r2SCAN with HSE06 band edges predicts that substitutional Cu on the Hf site in HfZrO₄ (#65) (growth conditions chosen to minimise the dopant's formation energy, chemical potentials of -0.47 eV (Cu) and -9.21 eV (Hf) referenced to the elements) (remark: not converged with the cell's size; the host itself is unstable; the chemical potentials are unsure; not checked against measurements) has a formation energy (charge 0, Fermi level at VBM) of 3.57 eV. r2SCAN with HSE06 band edges predicts that substitutional Sr on the Hf site in HfO₂ (#137) (growth conditions chosen to minimise the dopant's formation energy, chemical potentials of -5.86 eV (Sr) and -9.07 eV (Hf) referenced to the elements) (remark: not checked against measurements) has a formation energy (charge -2, Fermi level at VBM) of 6.51 eV and a defect formation energy E^f for a mid-gap Fermi level of 0.15 eV. r2SCAN+rVV10 with HSE06 band edges gives substitutional F on the Se site in cristobalite-like GeSe₂ (#122) (growth conditions chosen to minimise the dopant's formation energy, chemical potentials of -3.32 eV (F) and -0.42 eV (Se) referenced to the elements) (remark: an unsure finite-size correction; not checked against measurements) a formation energy (charge -3, Fermi level at VBM) of 6.77 eV. r2SCAN+rVV10 with HSE06 band edges predicts that interstitial Na in 2H-MoTe2 (P63/mmc) (in the growth that favours it most, with chemical potentials relative to the elements of -1.51 eV for Na) (remark: a lower state may be missing; not checked against measurements) has a formation energy (charge +1, Fermi level at VBM) of 0.78 eV and a defect formation energy E^f for a mid-gap Fermi level of 1.38 eV. r2SCAN+rVV10 with HSE06 band edges gives Ag at an interstitial site in 2H-MoSe₂ (#194) (best-case growth conditions for incorporation, μ_Ag = 0 eV with the elemental standard state as zero) (remark: a lower state may be missing; not checked against measurements) a formation energy (charge +1, Fermi level at VBM) of 1.13 eV, a formation energy (charge 0, Fermi level at VBM) of 2.45 eV and a defect formation energy E^f for a mid-gap Fermi level of 1.83 eV. r2SCAN+rVV10 with HSE06 band edges predicts that substitutional Cu on the Cd site in Mg₃CdTe₄ (#215) (alloy with ordered site occupancies, growth conditions best suited to forming the defect, μ_Cu − μ_Cu(elemental) = -0.07 eV, μ_Cd − μ_Cd(elemental) = -0.94 eV) (remark: not checked against measurements) has a formation energy (charge +1, Fermi level at VBM) of 0.78 eV, a formation energy (charge 0, Fermi level at VBM) of 1.04 eV, a formation energy (charge -1, Fermi level at VBM) of 1.93 eV and a defect formation energy E^f for a mid-gap Fermi level of 0.55 eV. r2SCAN with HSE06 band edges predicts that substitutional Re on the Al site in YAl₃N₄ (#8) (ordered alloy, Wyckoff position 2a, neighbors: 4 N, mean distance 1.96 Å, optimal growth conditions for incorporation on this site, element-referenced chemical potentials Re: 0 eV, Al: -2.23 eV) (remark: the host itself is unstable; the chemical potentials are unsure; an unsure finite-size correction; not checked against measurements) has a formation energy (charge +4, Fermi level at VBM) of -3.46 eV and a formation energy (charge +3, Fermi level at VBM) of -2.68 eV. r2SCAN with HSE06 band edges predicts that substitutional Ir on the Pb site in tetragonal PbTiO₃ (#99) (growth conditions chosen to minimise the dopant's formation energy, chemical potentials of 0 eV (Ir) and -1.27 eV (Pb) referenced to the elements) (remark: not checked against measurements) has a formation energy (charge +3, Fermi level at VBM) of 0.49 eV, a formation energy (charge +2, Fermi level at VBM) of 0.85 eV, a formation energy (charge +1, Fermi level at VBM) of 1.53 eV, a formation energy (charge 0, Fermi level at VBM) of 2.53 eV, a formation energy (charge -1, Fermi level at VBM) of 3.81 eV and a defect formation energy E^f for a mid-gap Fermi level of 2.28 eV. r2SCAN with HSE06 band edges predicts that substitutional Ce on the Al site in rhombohedral LaAlO₃ (growth conditions chosen to minimise the dopant's formation energy, chemical potentials of -2.09 eV (Ce) and -1.78 eV (Al) referenced to the elements) (remark: not converged with the cell's size; not checked against measurements) has a formation energy (charge +1, Fermi level at VBM) of 0.37 eV, a formation energy (charge 0, Fermi level at VBM) of 4.69 eV, a formation energy (charge -2, Fermi level at VBM) of 16.07 eV and a defect formation energy E^f for a mid-gap Fermi level of 3.03 eV. r2SCAN+rVV10 with HSE06 band edges gives substitutional P on the Sb site in GaAlSb₂ (#115) (alloy with ordered site occupancies, growth conditions best suited to forming the defect, μ_P − μ_P(elemental) = -0.98 eV, μ_Sb − μ_Sb(elemental) = 0 eV) (remark: not checked against measurements) a formation energy (charge 0, Fermi level at VBM) of 0.58 eV and a defect formation energy E^f for a mid-gap Fermi level of 0.58 eV. r2SCAN with HSE06 band edges predicts that Bi on B's site in BN (F-43m) (in the growth that favours it most, with chemical potentials relative to the elements of 0 eV for Bi and -1.6 eV for B) (remark: not converged with the cell's size; not checked against measurements) has a formation energy (charge +1, Fermi level at VBM) of 12.77 eV, a formation energy (charge 0, Fermi level at VBM) of 16.73 eV and a defect formation energy E^f for a mid-gap Fermi level of 15.66 eV. r2SCAN with HSE06 band edges gives substitutional Mg on the In site in InAl₃P₄ (#215) (alloy with ordered site occupancies, growth conditions best suited to forming the defect, μ_Mg − μ_Mg(elemental) = -1.25 eV, μ_In − μ_In(elemental) = -0.57 eV) (remark: not checked against measurements) a formation energy (charge +1, Fermi level at VBM) of 2.38 eV, a formation energy (charge -1, Fermi level at VBM) of 1.75 eV and a defect formation energy E^f for a mid-gap Fermi level of 0.55 eV.